1. amorphous Ga59Zn28In13 oxide: r2SCAN with HSE06's shift (remark: a learned potential made the glass) refractive index n at λ = 633 nm 1.945
2. Ge11Sb29Se45Te15 glass: r2SCAN+rVV10 (remark: a learned potential made the glass) volumetric mass density 5.139 g/cm³, modulus of elasticity in tension 18.7 GPa, average number of nearest neighbors per atom 2.62, average bond length d_avg 2.628 Å, formation energy per atom -0.138 eV/atom